According to WC, Fe3SSe2 [P63/mmc] (remark: doubtful: it includes the strain energy of another functional's geometry) has an E − E(P-6m2 ordering) of 0.414 meV atom⁻¹.